Calculated properties

r²SCAN run on Hf₆BSnSi (space group P6̄, #174), on the lattice of Ti6BSnSi finished: average DOS within approximately ±0.2 eV of the Fermi level = 0.505 states/eV per atom
r²SCAN+rVV10 run on Hf2Zr2N3 (space group R3m) finished: average DOS within approximately ±0.2 eV of the Fermi level = 0.634 states/eV per atom
r²SCAN run on β′-RuTa, +2% biaxial strain in the (001) plane, other dimensions held finished: average DOS within approximately ±0.2 eV of the Fermi level = 1.038 states/eV per atom, Fermi velocity averaged over the Fermi surface = 4.586 10⁵ m/s
LDA run on ReHfS₂Se₂ (space group P6̄m2, #187), +1.2% biaxial strain in the (0001) plane finished: average DOS within approximately ±0.2 eV of the Fermi level = 0.428 states/eV per atom